Simulation summary

Mo(CH₂CHCH₂)₄* on Mo(110) | r2SCAN+rVV10//rev-vdW-DF2 (remark: the same calculation in rev-vdW-DF2 missed its lab check on binding energies) | free energy of adsorption with harmonic vibrational contributions at 200 °C and 10 Pa -2.02 eV | free energy of adsorption with harmonic vibrational contributions at 300 °C and 10 Pa -1.76 eV | free energy of adsorption with harmonic vibrational contributions at 400 °C and 10 Pa -1.50 eV